First-principles data

crystal & symmetry & system & method & magnetic moment [μB/atom] \\
\hline
Mn₂C & Pnnm, orthorhombic & up-up-down-down antiferromagnetic order & HSE12 & 0.0 \\